Calculated properties

InGaZnO4 in a low-density amorphous state at 5.53 g/cm³, O atom (bonded to 2 In and 2 Zn; 2.64 Å from the defect) at an O vacancy (charge +2; the missing O was bonded to 3 In and 1 Ga; nearest metals Ga at 2.1 Å, In at 2.4 Å, In at 2.4 Å, In at 2.6 Å and In at 3.1 Å); HSE06 on r²SCAN geometries (remark: such values missed their lab check; a learned potential made the glass; the sign means little, as η is near 1); oxygen-17 quadrupolar coupling C_Q -1.81 MHz
octafluorocyclobutane adsorbed on a free monolayer of WSe2, molecularly adsorbed at 0.66 per nm²; rev-vdW-DF2//r²SCAN+rVV10 (remark: not checked against measurements); E_ads (negative for stable adsorption) -0.27 eV
Ce-doped polar orthorhombic ZrO2 (Pca2₁) with Ce on 6.25% of cation sites, film orientation (111), -2% biaxial strain, Zr30Ce2O64 simulation cell, one quasi-random structure; PBEsol (remark: not checked against measurements); a lattice parameter 5.222 angstrom; lattice parameter b 5.048 angstrom; c-axis lattice parameter 5.075 angstrom
a-SiO2 (4.1 Si-CH3/nm²), C atom (in a molecule with no bond to the surface; bonded to 2 H, N and C; one of 4 alike) of intact adsorbed Zr(NEtMe)4, surface concentration Γ = 0.69 nm⁻²; r²SCAN ΔSCF on r²SCAN+rVV10 geometries (remark: its lab check passed, but had no case like this; one small patch, and a learned potential made the glass); C 1s core-level binding energy (CLBE, from the surface's pre-adsorption vacuum level, aligned to one measured peak) 290.02 eV